Mg₃Au₄Mn (I4/mmm)
functional: r2SCAN meta-GGA
ΔHf: -0.5 eV per atom